Simulation summary

Compound  System  Functional  Remark  Result
dissociation of adsorbed CHCHCH into adsorbed C₂H₂ and CH on Ni/Si-terminated NiSi(010) (lattice parameters b < a < c)  -  r2SCAN+rVV10//rev-vdW-DF2  the same calculation in rev-vdW-DF2 missed its lab check; the barrier may be too low, as DFT didn't follow the whole path  activation barrier from the adsorbed reactant 0.98 eV
reaction Sc(Me-amd)Cp2* → Sc(cyclo[CCHCHCHCH])(Me-amd)(Cp)* + H* on Al/Sc-terminated Al3Sc(111) precovered with 2.0 Me-amd per nm²  2.03 nm² cell, Me-amd: N,N'-dimethylacetamidinate  r2SCAN+rVV10//rev-vdW-DF2  the same calculation in rev-vdW-DF2 missed its lab check on clean surfaces' barriers  activation barrier from the adsorbed reactant 1.46 eV
reaction Ir(C2H4)2(acac)* → Ir(C2H4)(acac)* + C2H4* on Ir(211) precovered with 2.2 B per nm²  1.82 nm² cell, acac: acetylacetonate  RPBE//rev-vdW-DF2  it may split as it lands; DFT didn't follow the whole path  activation barrier from the adsorbed reactant 0.18 eV
CH₃C(CH₂)NH₂(ads) → CH₃C(CH)NH₂(ads) + H(ads) on CoSi₂(110) with mixed Co/Si termination  -  RPBE//rev-vdW-DF2  -  activation barrier from the adsorbed reactant 1.32 eV; energy of the transition state relative to the gas-phase reactant 0.66 eV
surface reaction SiH₃CH₃_ads → SiH₂CH₃_ads + H_ads on tetragonal MoSi₂(110) terminated by both Mo and Si atoms  -  RPBE//rev-vdW-DF2  an earlier saddle may be higher  activation barrier from the adsorbed reactant 0.02 eV; energy of the transition state relative to the gas-phase reactant -0.51 eV
F–H bond scission in adsorbed HF on Rh(111) with a F precoverage of 11.9 × 10^14 cm⁻²  A = 1.01 nm²  r2SCAN+rVV10//rev-vdW-DF2  the same calculation in rev-vdW-DF2 missed its lab check on clean surfaces' barriers; an adsorbed state may be short-lived; the barrier may be too high, as the path starts above the reactants' lowest state; a lower path, on which other bonds change too, may exist; only an estimate, as no saddle converged; the slab's lower magnetic state isn't used  activation barrier from the adsorbed reactant 2.46 eV
reaction Al(CH3CH(CH2)CH3)2(Me-amd)* → Al(CH3CH(CH2)CH3)(Me-amd)* + CH3CH(CH2)CH3* on Al-terminated NiAl(100)  Me-amd: N,N'-dimethylacetamidinate  r2SCAN+rVV10//rev-vdW-DF2  the same calculation in rev-vdW-DF2 missed its lab check; the saddle is mainly another motion than the bond's breaking  activation barrier from the adsorbed reactant 0.07 eV; energy of the transition state relative to the gas-phase reactant -3.30 eV
reaction H2* → 2 H* on Al-terminated γ-TiAl(110) precovered with 13.9 N per nm²  A = 1.37 nm²  rev-vdW-DF2  this method missed its lab check on clean surfaces' barriers; the surface itself rearranges; the layer rearranges into a lower form than its reference; an adsorbed state may be short-lived; the layer has a lower arrangement that the search missed; counts from the reactant's rearranged layer; the top may be too high, as its layer is in a higher form than the reactant's; may include a further rebuilding of the surface; a lower path may have been missed  activation barrier from the adsorbed reactant 0.52 eV
the reaction Al(iPr-amd)Cl2* → AlCl2* + iPr-amd* on Al/Cu-terminated η2-CuAl(001) (axes b < c < a)  iPr-amd: N,N'-diisopropylacetamidinate  r2SCAN+rVV10//rev-vdW-DF2  the same calculation in rev-vdW-DF2 missed its lab check  activation barrier from the adsorbed reactant 0.30 eV; energy of the transition state relative to the gas-phase reactant -1.52 eV
reaction Ru(EtCp)(dmpd)* → Ru(EtCp)* + dmpd* on Ru(0001) precovered with 3.8 NH per nm²  1.59 nm² cell, dmpd: 2,4-dimethylpentadienyl  rev-vdW-DF2  this method missed its lab check on clean surfaces' barriers; the barrier may be too high, as the path starts above the reactants' lowest state; the path may rise further; only an estimate, as no saddle converged  activation barrier from the adsorbed reactant 1.54 eV; energy of the transition state relative to the gas-phase reactant 0.63 eV
CH₃CH(CH₃)OH* dissociation to CH₃C(CH₃)OH* + H* on I/Mo(110) with 5.3 I atoms/nm²  A = 1.12 nm²  r2SCAN+rVV10//rev-vdW-DF2  the same calculation in rev-vdW-DF2 missed its lab check on clean surfaces' barriers; the layer rearranges into a higher form than its reference, and a lower one may exist  activation barrier from the adsorbed reactant 1.73 eV; energy of the transition state relative to the gas-phase reactant 0.83 eV; energy of the transition state less that on the clean surface, both relative to the gas 1.11 eV
the reaction Al(CH3)Cl* → AlCl* + CH3* on Al/Ru-terminated RuAl(110)  -  rev-vdW-DF2  this method missed its lab check  activation barrier from the adsorbed reactant 0.16 eV
reaction HfH(NH2)CpCl* → HfH(NH2)(Cp)* + Cl* on Hf/N-terminated HfN(100)  -  RPBE//rev-vdW-DF2  -  activation barrier from the adsorbed reactant 0.38 eV
Si₃H₈(ads) → SiH₃SiH₂SiH₂(ads) + H(ads) on Si-terminated TaSi₂(101̄2), CH₃O-precovered at 7.9 nm⁻²  A = 1.53 nm²  optB88-vdW//rev-vdW-DF2  the same calculation in rev-vdW-DF2 missed its lab check on clean surfaces' barriers; the surface itself rearranges; the layer rearranges into a lower form than its reference; an adsorbed state may be short-lived; it may split as it lands; the layer has a lower arrangement that the search missed; counts from the reactant's rearranged layer; the top may be too high, as its layer is in a higher form than the reactant's; the search may have missed a lower arrangement of the layer; may include a further rebuilding of the surface; getting through the layer probably has a higher barrier  activation barrier from the adsorbed reactant 1.38 eV
Si₃H₈* → SiH₃SiH₂* + SiH₃* on Si-terminated NbSi₂(101̄2) with 3.9 N(CH₃)₂ nm⁻² preadsorbed  A = 1.53 nm²  r2SCAN+rVV10//rev-vdW-DF2  the same calculation in rev-vdW-DF2 missed its lab check on clean surfaces' barriers; an adsorbed state may be short-lived; it may split as it lands; the surface itself rearranges; the layer rearranges into a higher form than its reference, and a lower one may exist; only an estimate, as no saddle converged  activation barrier from the adsorbed reactant 0.50 eV
the reaction Ni(CH2CHCH2)(Cp)* → Ni(Cp)* + CH2CHCH2* on Ni-terminated δ-Ni2Si(100) (axes b < a < c) precovered with 4.8 I per nm²  1.05 nm² cell  optB88-vdW//rev-vdW-DF2  the same calculation in rev-vdW-DF2 missed its lab check on clean surfaces' barriers; a lower path may have been missed; DFT didn't follow the whole path  activation barrier from the adsorbed reactant 1.21 eV; energy of the transition state relative to the gas-phase reactant 0.16 eV
the reaction Al(CH3)ClI* → AlClI* + CH3* on Al-terminated D023-ZrAl3(110)  -  optB88-vdW//rev-vdW-DF2  the same calculation in rev-vdW-DF2 missed its lab check  activation barrier from the adsorbed reactant 0.27 eV; energy of the transition state relative to the gas-phase reactant -1.73 eV
Si₃H₈(ads) → SiH₃SiH₂SiH₂(ads) + H(ads) on Si-terminated NiSi₂(111), PF₃-precovered at 1.7 nm⁻²  A = 1.15 nm²  r2SCAN+rVV10//rev-vdW-DF2  the same calculation in rev-vdW-DF2 missed its lab check on clean surfaces' barriers; only an estimate, as no saddle converged  activation barrier from the adsorbed reactant 0.66 eV; energy of the transition state relative to the gas-phase reactant 0.10 eV